| Compound | Symmetry | Case | Functional | Theoretical band gap [eV] |
|---|---|---|---|---|
| Ca2CdTe3 | #164 | in the unit cell of Ca2MgTe3 | r2SCAN | 1.52 |